First-principles data

Calculations on the (11-23) face of MgSi10C10 (space group #160) with r²SCAN (remark: may be polar) yield a surface energy of 3.0 J m-2.